First-principles data

A (112̄0) slab of BaTlAs (space group P3m1, #156) (4.6-Å-thick slab) was studied in r2SCAN, where its surface energy equals 0.49 J/m².
Within r²SCAN+SOC, the (110) surface of MgZr3Ti2 (space group P4/mmm) (4.3 Å film) (remark: doubtful: it includes the strain energy of another functional's geometry) is found to have a surface energy of 1.44 J/m².